Calculated properties

crystal  case  method  remark  result
the reaction SiHCl3* → SiCl3* + H* on Si-terminated tetragonal WSi2(112) precovered with 9.6 CO per nm²  1.24 nm² cell  rev-vdW-DF2  this method missed its lab check on clean surfaces' barriers; the surface itself rearranges; the layer rearranges into a lower form than its reference; the layer has a lower arrangement that the search missed; the barrier may be far too high, as the path may not begin at the reactant's lowest pose; the saddle has no imaginary mode on a rigid slab; a structure isn't fully relaxed; counts from the reactant's rearranged layer; the top may be too high, as its layer is in a higher form than the reactant's; the search may have missed a lower arrangement of the layer; may include a further rebuilding of the surface; the layer is metastable; the saddle is mainly another motion than the bond's breaking  activation barrier from the adsorbed reactant 1.56 eV
reaction CO* → C* + O* on Si-terminated HfSi(210) (axes b < c < a)  -  RPBE//rev-vdW-DF2  the surface itself rearranges  activation barrier from the adsorbed reactant 1.83 eV; energy of the transition state relative to the gas-phase reactant 1.00 eV
splitting of surface-bound MoOCl4 into adsorbed MoOCl3 and one chlorine adatom on the silicon-terminated (110) face of Mo3Si precovered with 14.8 hydrogen atoms per square nanometer  in-plane cell area 1.35 nm²  rev-vdW-DF2  this method missed its lab check on clean surfaces' barriers; the layer rearranges into a higher form than its reference, and a lower one may exist; it may split as it lands; the saddle has no imaginary mode on a rigid slab  activation barrier from the adsorbed reactant 0.15 eV
reaction MoH2Cp2* → MoH2(Cp)* + (Cp)* on Mo(110) precovered with 4.6 NH per nm²  in-plane cell area 1.75 nm²  r²SCAN+rVV10//rev-vdW-DF2  the same calculation in rev-vdW-DF2 missed its lab check on clean surfaces' barriers; an adsorbate's ring lies on the surface, and has nearly left its metal  activation barrier from the adsorbed reactant 0.40 eV
reaction Ir(MeCp)(chd)* → Ir(chd)* + (MeCp)* on Ir(211) precovered with 5.5 H per nm²  1.82 nm² cell, chd: 1,3-cyclohexadiene  r²SCAN+rVV10//rev-vdW-DF2  the same calculation in rev-vdW-DF2 missed its lab check on clean surfaces' barriers; an adsorbate's ring lies on the surface, and has nearly left its metal  activation barrier from the adsorbed reactant 0.12 eV
reaction Ru(cymene)(chd)* → Ru(cyclo[C(CH(CH2)(CH3))CHCHC(CH3)CHCH])(chd)* + H* on Ru(10-15) precovered with 0.6 cymene per nm²  1.69 nm² cell, chd: 1,3-cyclohexadiene, cymene: p-cymene  optB88-vdW//rev-vdW-DF2  the same calculation in rev-vdW-DF2 missed its lab check on clean surfaces' barriers; an adsorbate's ring lies on the surface, and has nearly left its metal; it may split as it lands; the search may have missed a lower arrangement of the layer  activation barrier from the adsorbed reactant 0.70 eV
the reaction CoCp(CO)2* → Co(cyclo[CCHCHCHCH])(CO)2* + H* on Co/Si-terminated CoSi(100) precovered with 15.4 H per nm²  1.56 nm² cell  optB88-vdW//rev-vdW-DF2  the same calculation in rev-vdW-DF2 missed its lab check on clean surfaces' barriers; the barrier may be too high, as the path starts above the reactants' lowest state  activation barrier from the adsorbed reactant 0.76 eV; energy of the transition state relative to the gas-phase reactant -0.73 eV; energy of the transition state less that on the clean surface, both relative to the gas 1.30 eV
AlFI3* → AlFI2* + I* over the clean Al-terminated D023-ZrAl3(110) surface  -  optB88-vdW//rev-vdW-DF2  the same calculation in rev-vdW-DF2 missed its lab check  activation barrier from the adsorbed reactant 0.43 eV
reaction Si3H8* → SiH3SiH2* + SiH3* on Si-terminated CoSi2(111) precovered with 1.3 iPr-amd per nm²  1.49 nm² cell, iPr-amd: N,N'-diisopropylacetamidinate  optB88-vdW//rev-vdW-DF2  the same calculation in rev-vdW-DF2 missed its lab check on clean surfaces' barriers; a lower path, on which other bonds change too, may exist; only an estimate, as no saddle converged  activation barrier from the adsorbed reactant 0.87 eV; reverse activation barrier from the separately adsorbed products 1.84 eV; energy of the transition state relative to the gas-phase reactant 0.31 eV
the reaction Mo((CH3)3CN)2(N(CH3)2)* → Mo((CH3)3CN)2* + N(CH3)2* on Mo/Si-terminated tetragonal MoSi2(110)  -  optB88-vdW//rev-vdW-DF2  the same calculation in rev-vdW-DF2 missed its lab check  activation barrier from the adsorbed reactant 0.42 eV
splitting of surface-bound Al(CH3)2Cl into adsorbed Al(CH3)2 and one chlorine adatom on the aluminum-terminated (110) face of Al3Ta precovered with 5.7 iodine atoms per square nanometer  in-plane cell area 1.4 nm²  RPBE//rev-vdW-DF2  the layer rearranges into a higher form than its reference, and a lower one may exist  activation barrier from the adsorbed reactant 0.66 eV
CH3NH2* → CH3NH* + H* step on a θ-CuAl2(101) slab with mixed Al/Cu termination  -  optB88-vdW//rev-vdW-DF2  the same calculation in rev-vdW-DF2 missed its lab check  activation barrier from the adsorbed reactant 0.99 eV; energy of the transition state relative to the gas-phase reactant -0.07 eV
Si3H8(ads) → SiH3SiHSiH3(ads) + H(ads) on Si-terminated RhSi(011), MnP structure with axes b < a < c, at an Cl precoverage of 8.8 nm⁻²  in-plane cell area 1.58 nm²  rev-vdW-DF2  this method missed its lab check on clean surfaces' barriers; the barrier may be far too high, as the path may not begin at the reactant's lowest pose; the layer rearranges into a higher form than its reference, and a lower one may exist; the barrier may be too low, as DFT didn't follow the whole path  activation barrier from the adsorbed reactant 0.57 eV; energy of the transition state relative to the gas-phase reactant -0.13 eV
the reaction Al(Me-amd)I2* → Al(Me-amd)I* + I* on Al/Ir-terminated IrAl(110)  Me-amd: N,N'-dimethylacetamidinate  optB88-vdW//rev-vdW-DF2  the same calculation in rev-vdW-DF2 missed its lab check; an adsorbate has partly split; the barrier may be too low, as DFT didn't follow the whole path  activation barrier from the adsorbed reactant 0.09 eV
IrCl(CO)3* scission to Ir(CO)3* + Cl* on Si-terminated IrSi (011) (axis convention b < a < c) precovered by 19.1 Ir nm⁻²  in-plane cell area 1.57 nm²  RPBE//rev-vdW-DF2  an adsorbed state may be short-lived; it may split as it lands  activation barrier from the adsorbed reactant 0.47 eV
the reaction Hf(CH3O)(MeCp)2(CH3)* → Hf(CH3O)(MeCp)2* + CH3* on Hf/N-terminated HfN(100)  -  optB88-vdW//rev-vdW-DF2  the same calculation in rev-vdW-DF2 missed its lab check; DFT didn't follow the whole path  activation barrier from the adsorbed reactant 0.78 eV; energy of the transition state relative to the gas-phase reactant -1.74 eV
SiFCH3(ads) → CH3(ads) + SiF(ads) on NiSi(010) (Ni–Si termination, axis order b < a < c)  -  rev-vdW-DF2  this method missed its lab check  activation barrier from the adsorbed reactant 0.56 eV
reaction Rh(EtCp)(chd)* → Rh(chd)* + (EtCp)* on Rh(211)  chd: 1,3-cyclohexadiene  optB88-vdW//rev-vdW-DF2  the same calculation in rev-vdW-DF2 missed its lab check; an adsorbate's ring lies on the surface, and has nearly left its metal; DFT didn't follow the whole path; the saddle is mainly another motion than the bond's breaking  activation barrier from the adsorbed reactant 0.09 eV
CH3CH2C* dissociation to CH3CHC* + H* on the Ti5Si3(0001) surface exposing both Si and Ti  -  optB88-vdW//rev-vdW-DF2  the same calculation in rev-vdW-DF2 missed its lab check; the program warned about an electronic state; the barrier may be too low, as DFT didn't follow the whole path  activation barrier from the adsorbed reactant 0.82 eV
reaction ScCp3* → Sc(cyclo[CCHCHCHCH])Cp2* + H* on Sc/Si-terminated ScSi(010) (axes c < a < b)  -  RPBE//rev-vdW-DF2  an adsorbate's ring lies on the surface, and has nearly left its metal  activation barrier from the adsorbed reactant 0.56 eV
the reaction NH2* → NH* + H* on Al/Cu-terminated η2-CuAl(001) (axes b < c < a)  -  r²SCAN+rVV10//rev-vdW-DF2  the same calculation in rev-vdW-DF2 missed its lab check  activation barrier from the adsorbed reactant 1.65 eV
Ru(PF3)3* dissociation into Ru(PF3)2* and PF3* on the Al/Ru-terminated RuAl(110) surface  -  RPBE//rev-vdW-DF2  -  activation barrier from the adsorbed reactant 0.06 eV
dissociation of adsorbed CF2O into adsorbed CF2 and O on Pt(111)  -  optB88-vdW//rev-vdW-DF2  the same calculation in rev-vdW-DF2 missed its lab check  activation barrier from the adsorbed reactant 1.49 eV; energy of the transition state relative to the gas-phase reactant 1.22 eV
reaction Sc(Me-amd)3* → Sc(Me-amd)2* + Me-amd* on Al/Sc-terminated Al3Sc(111) precovered with 6.9 H per nm²  2.03 nm² cell, Me-amd: N,N'-dimethylacetamidinate  RPBE//rev-vdW-DF2  the layer rearranges into a higher form than its reference, and a lower one may exist; the search may have missed a lower arrangement of the layer; the reactant is unbound in this method, so this means little  activation barrier from the adsorbed reactant 0.02 eV
splitting of surface-bound SiH3CH3 into adsorbed SiH2CH3 and one hydrogen adatom on the silicon-terminated (10-12) face of NbSi2 precovered with 6.5 bromine atoms per square nanometer  in-plane cell area 1.53 nm²  rev-vdW-DF2  this method missed its lab check on clean surfaces' barriers; the surface itself rearranges; an adsorbed state may be short-lived  activation barrier from the adsorbed reactant 0.65 eV
elementary step *SiH2Cl2 → *SiHCl2 + *H on Si-terminated C54-TiSi2(111) in the presence of 10.3 preadsorbed CH3 per nm²  in-plane cell area 1.36 nm²  rev-vdW-DF2  this method missed its lab check on clean surfaces' barriers; the surface itself rearranges; the layer rearranges into a lower form than its reference; an adsorbed state may be short-lived; the layer has a lower arrangement that the search missed; counts from the reactant's rearranged layer; may include a further rebuilding of the surface; the barrier may be too low, as DFT didn't follow the whole path  activation barrier from the adsorbed reactant 1.75 eV
the reaction Ti(CH3)Cp2* → Ti(CH3)(Cp)* + (Cp)* on Si-terminated TiSi(210) (axes b < c < a)  -  RPBE//rev-vdW-DF2  the barrier may be too low, as DFT didn't follow the whole path  activation barrier from the adsorbed reactant 0.62 eV
splitting of surface-bound SiH3Cl into adsorbed SiH2Cl and one hydrogen adatom on the silicon-terminated (10-12) face of TaSi2 precovered with 9.2 chlorine atoms per square nanometer  in-plane cell area 1.53 nm²  r²SCAN+rVV10//rev-vdW-DF2  the same calculation in rev-vdW-DF2 missed its lab check on clean surfaces' barriers; the surface itself rearranges; the layer rearranges into a lower form than its reference; the layer has a lower arrangement that the search missed; the barrier may be too high, as the path starts above the reactants' lowest state; counts from the reactant's rearranged layer; the top may be too high, as its layer is in a higher form than the reactant's; may include a further rebuilding of the surface; the layer is metastable  activation barrier from the adsorbed reactant 1.65 eV